First-principles data

We ran DFT (LDA) on the (100) facet of ZrNiSi (space group Imm2) (5.9 Å film) and found that its DOS near E_F (about ±0.2 eV) is 0.791 states/eV per atom.
We ran BEEF-vdW on Ti2Mo (space group I4/mmm) and found that its DOS near E_F (about ±0.4 eV) is 1.576 states/eV per atom.